r2SCAN run on non-crystalline InGaZnO4, O atom (bonded to 1 In, 1 Ga and 2 Zn; 2.97 Å from the defect) at an O vacancy holding one H (charge -1; as H on metal; the missing O was bonded to 3 In and 1 Ga; nearest metals Ga at 1.5 Å, Zn at 1.9 Å, Ga at 2.2 Å, Zn at 3.2 Å and Ga at 3.3 Å) (remark: such values missed their lab check; a learned potential made the glass; metals trap two of the electrons, and in HSE06 such forms are almost never as stable as charge +1) finished: ¹⁷O quadrupole coupling constant (C_Q) = -2.54 MHz, asymmetry parameter η of the electric field gradient tensor = 0.85
r2SCAN+rVV10 run on Ca-Zr co-doped wurtzite AlN with 16.7% Ca and 16.7% Zr on the cation sites, (0001) film, equibiaxial strain 0%, one SQS realization, cell contents Al32Ca8Zr8N48 finished: Q_Bader(Al), mean = 2.48 e, Q_Bader(Ca), mean = 1.43 e, Q_Bader(Zr), mean = 2.27 e, Q_Bader(N), mean = -2.27 e